When neutral O in an interstitial position in HfTi4MoN6 (C2/m) (36-atom cell, μ_i = μ_i(pure element)) is calculated with BEEF-vdW (remark: doubtful: it includes the strain energy of another functional's geometry), the formation enthalpy is 1.3 eV.

When I substituting for Se in Pb3S2Se (C2/c) (1 in every 6 substituted) is calculated with HSE06, the calculated largest gap near E_F is 0.878 eV and the calculated energy separation between the highest filled and lowest empty states is 0.000 eV.